Sc4 Sn1 Te7 (P-3m1); r2SCAN+rVV10; V/N 30 Å3/atom
Ca2MgS3 (Immm); DFT-r2SCAN; V/N 21 Å3/atom